Simulation summary

GaFe₇ in I4/mmm / MACE-MPA-0 (machine-learned potential) / bulk modulus K 182 GPa
CsRbNa2ZrTiO6 in Amm2 / DFT-HSE06 / bulk modulus K 54 GPa
Cu₂C₄N₂H₄IBr in P1 / rVV10 / bulk modulus K 18 GPa
TiCrSn2O8 in Immm / DFT-PBEsol / bulk modulus K 215 GPa
Tl₂Mg₆N in Fm3̄m / DFT-HSE06 / bulk modulus K 51 GPa
Ga₂NiPtCa in I4̄m2 / SevenNet-l3i5 (machine-learned potential) (remark: doubtful: it relaxed to a cell whose proportions differ from the given one's by over 8%) / bulk modulus K 81 GPa
Al₇P₂As₃Sb₂ in R3m / PET-OMAD-S+D3(BJ) (machine-learned potential) / bulk modulus K 69 GPa
TaTiMo2P4 in Pmm2 / DFT-HSE06 / bulk modulus K 213 GPa
SrCoSi6 in P4/mmm / DFT-PBEsol / bulk modulus K 103 GPa
ordered NaBeP₀.₅As₀.₅ in P6̄m2 / DFT-PBEsol / bulk modulus K 50 GPa
Ti6ZnGa in Pm-3 / DFT-PBEsol / bulk modulus K 125 GPa
IrBaGeO₆ in P312 / MACE-MPA-0 (machine-learned potential) (remark: not the ground state) / bulk modulus K 86 GPa
Ca4NBiTe in Cmcm / PET-OMAD-S (machine-learned potential) / bulk modulus K 45 GPa
Ti3Ir2AgGaAl2 in Amm2 / SevenNet-l3i5 (machine-learned potential) / bulk modulus K 128 GPa
ordered LaPtSb₀.₅As₀.₅ in C2/m / DFT-PBEsol / bulk modulus K 103 GPa
Sb₃Al₂AsN₂P₂ in Cm / PET-OMAD-S (machine-learned potential) / bulk modulus K 33 GPa